First-principles data

Task: estimate the r²SCAN+rVV10 result for C3H7NO7Zn (space group P212121).
Answer: formation energy -0.9 eV/atom

Task: estimate the DFT (r2SCAN) result for V₄Mn₅Ga (space group P4/mmm).
Answer: formation energy -0.2 eV/atom

Q: What does r²SCAN+rVV10 give for RbTlHgTe₂ (space group P2/c)?
A: The formation energy is -0.5 eV/atom.

Q: What does DFT (r2SCAN) give for OsBeSi (space group I4mm)?
A: The formation energy is -0.5 eV/atom.

Task: estimate the r²SCAN+rVV10 result for SrCeAs2 (space group P63/mmc).
Answer: formation energy -1.5 eV/atom

Task: estimate the r²SCAN+rVV10 result for Na₃YU₂Te₆ (space group C2/m).
Answer: formation energy -1.3 eV/atom

Task: estimate the DFT (r2SCAN) result for La₃ZrP₅ (space group P6₃/mcm).
Answer: formation energy -1.5 eV/atom

Task: estimate the DFT (r2SCAN) result for Ru2Rh5Pt5 (space group C2/m).
Answer: formation energy 0.0 eV/atom

Task: estimate the r²SCAN+rVV10 result for LiAgHgBr₄ (space group Imma).
Answer: formation energy -0.8 eV/atom

Task: estimate the DFT (r2SCAN) result for Ti3Ni7As4 (space group C2/m).
Answer: formation energy -0.6 eV/atom

Q: What does DFT (r2SCAN) give for La₂Rh₃IrSi₄ (space group P-4m2)?
A: The formation energy is -1.1 eV/atom.

Task: estimate the DFT (r2SCAN) result for SrCe₂Se₂F₄ (space group I4/mmm).
Answer: formation energy -3.6 eV/atom

Task: estimate the DFT (r2SCAN) result for LiRaYS₃ (space group Cmcm).
Answer: formation energy -2.2 eV/atom

Q: What does r²SCAN+U+rVV10 give for AgMnBr₆ (space group C2/m)?
A: The formation energy is -0.5 eV/atom.

Task: estimate the r²SCAN+U result for BaCaCoF₆ (space group P-31c).
Answer: formation energy -3.5 eV/atom

Task: estimate the DFT (r2SCAN) result for MnAu₅Bi (space group P4/mmm).
Answer: formation energy -0.1 eV/atom

Task: estimate the DFT (r2SCAN) result for ZrTiFe (space group Imma).
Answer: formation energy -0.1 eV/atom

Q: What does DFT (r2SCAN) give for Cu₂NpRuO₈ (space group Cmmm)?
A: The formation energy is -1.5 eV/atom.

Q: What does r²SCAN+U+rVV10 give for HgMnTiI6 (space group P312)?
A: The formation energy is -0.7 eV/atom.

Task: estimate the DFT (r2SCAN) result for potassium bromate (KBrO₃) (space group R3m).
Answer: formation energy -0.7 eV/atom
When it is measured, the formation enthalpy is -360.2 kJ/mol (298 K).

Q: What does r²SCAN+rVV10 give for K₂HgNpCl₆ (space group R3)?
A: The formation energy is -2.0 eV/atom.

Q: What does DFT (r2SCAN) give for LaRuC2 (space group Amm2)?
A: The formation energy is -0.2 eV/atom.

Q: What does DFT (r2SCAN) give for Zr₂Mn₃Ge (space group P6₃/mmc)?
A: The formation energy is -0.4 eV/atom.

Task: estimate the DFT (r2SCAN) result for MnSc₂S₄ (space group C2/m).
Answer: formation energy -1.9 eV/atom

Task: estimate the r²SCAN+rVV10 result for Sr₆As₂PTe (space group P2₁/c).
Answer: formation energy -1.3 eV/atom

Q: What does DFT (r2SCAN) give for Zr₂AgZn (space group P4/mmm)?
A: The formation energy is -0.1 eV/atom.

Task: estimate the r²SCAN+rVV10 result for Tl₄GaBr₅ (space group I4/mmm).
Answer: formation energy -0.8 eV/atom

Task: estimate the DFT (r2SCAN) result for LaMg₄Zn₂ (space group Cmmm).
Answer: formation energy -0.2 eV/atom

Task: estimate the DFT (r2SCAN) result for Ag2ZrSeS2 (space group C2/m).
Answer: formation energy -0.9 eV/atom

Q: What does DFT (r2SCAN) give for Mg₂NiIr₃Sn₄ (space group P-4m2)?
A: The formation energy is -0.1 eV/atom.

Q: What does r²SCAN+rVV10 give for K3CmBr6 (space group P21/c)?
A: The formation energy is -2.0 eV/atom.

Q: What does r²SCAN+U give for Pb₂CoPuO₆ (space group C2/m)?
A: The formation energy is -1.8 eV/atom.